With HSE06, we obtain for SrZnYTaO6 (space group #216) a volume of 12 Å³/atom.

Calculations on MgMoIr2 (space group P4/mmm) with PBEsol yield a volume of 15 Å³/atom.

Calculations on BrI (space group #63) with rev-vdW-DF2 (remark: doubtful: it relaxed to a cell whose proportions differ from the given one's by over 8%) yield a volume of 36 Å³/atom.

Calculations on WRu4 (space group #87) with HSE12s yield a volume of 14 Å³/atom.

With r2SCAN, we obtain for Zr8OsRu (space group #2) (-0.8% uniaxial strain along [001]) a volume of 21 Å³/atom.

Calculations on UWN4 (space group P4/mmm) (+1% biaxial strain in the (001) plane) with HSE12 yield a volume of 11 Å³/atom.

Calculations on Ti3NbMn4 (space group Pmmm) with r2SCAN+rVV10 yield a volume of 13 Å³/atom.

Calculations on CoAu3Sn4 (space group #164) with r2SCAN+rVV10 yield a volume of 21 Å³/atom.

With rev-vdW-DF2, we obtain for VSCl (space group #12) (-0.8% uniaxial strain along [010]) a volume of 18 Å³/atom.

With r2SCAN, we obtain for Hf3RhNi2Al3 (space group #189) a volume of 16 Å³/atom.

Calculations on Ti4Mn2Rh4Au2Al3Ga (space group #42) (-1.5% uniaxial strain along [010]) with PET-OMAD-S (machine-learned potential) yield a volume of 14 Å³/atom.

Calculations on TiAu4 (space group #87) (+1% biaxial strain in the (001) plane) with r2SCAN yield a volume of 17 Å³/atom.